Computed values

formula  space group  method  result
cubic Mn2TaGa  No. 225  r²SCAN  R at λ = 450 nm 50 %; R at λ = 550 nm 46 %; R at λ = 633 nm 50 %; R at λ = 650 nm 51 %
monoclinic nickel metaphosphate (NiP2O6)  No. 15  r²SCAN+U shifted to the HSE06 gap  index of refraction at 589 nm approximately perpendicular to the bc-plane 1.65; b-axis refractive index at 589 nm 1.66; RI at 589 nm (10° from the c axis) 1.67
tetragonal MgNi2O4  No. 88  r²SCAN+U  saturation magnetization 0.34 T
monoclinic Ca8PtZn2  No. 8  r²SCAN  principal EFG component Vzz at the Zn site 2.26 ×10²¹ V/m²; (Vxx − Vyy)/Vzz at the Zn site 0.68; abs(CQ) for Zn 6.66 MHz; highest Zn NQR frequency 1.86 MHz